First-principles data

With r²SCAN on HSE06 geometries, we obtain for F on O's site next to P on Si's site in Si2N2O (Cmc21) (charge +1, spin 1/2, about C1 symmetry, nucleus: F with 1 Si at 1.60 Å, part of the defect, 2.86 Å from the atom with the most spin) (remark: in a test radical the isotropic part was over 25% off the all-electron value) a ¹⁹F isotropic hfc constant of 4.74 MHz and an anisotropic ¹⁹F hyperfine constant b (A∥ = a + 2b) of 1.10 MHz.
With hybrid DFT (HSE06), we obtain for F_O–Sc_Hf in monoclinic HfO2 (P21/c) (charge -1, spin 1/2, on the O site with 3 Hf at a mean 2.08 Å, about C1 symmetry, nucleus: F with 1 Sc at 2.19 Å and 2 Hf at 2.19 to 2.23 Å, part of the defect, 2.19 Å from the atom with the most spin) (remark: in a test radical the isotropic part was over 25% off the all-electron value) a ¹⁹F isotropic hfc constant of 12.0 MHz and an anisotropic ¹⁹F hyperfine constant b (A∥ = a + 2b) of 6.14 MHz.
With r²SCAN on HSE06 geometries, we obtain for F_N–Li_Ga in hexagonal GaN (charge +1, spin 1/2, about Cs symmetry, nucleus: F with 1 Li at 2.07 Å and 3 Ga at 2.13 to 2.26 Å, part of the defect, 3.42 Å from the atom with the most spin) (remark: in a test radical the isotropic part was over 25% off the all-electron value) a ¹⁹F isotropic hfc constant of -3.72 MHz and an anisotropic ¹⁹F hyperfine constant b (A∥ = a + 2b) of 3.46 MHz.
With PBEsol on HSE06 geometries, we obtain for F_O–Mg_Ti in rutile O2Ti (P42/mnm) (charge 0, spin 1/2, about C1 symmetry, nucleus: F with 1 Mg at 2.01 Å and 2 Ti at 2.09 to 2.11 Å, part of the defect, 2.6 Å from the atom with the most spin) (remark: this charge is never the stable one; in a test radical the isotropic part was over 25% off the all-electron value) a ¹⁹F isotropic hfc constant of -7.35 MHz and an anisotropic ¹⁹F hyperfine constant b (A∥ = a + 2b) of -2.17 MHz.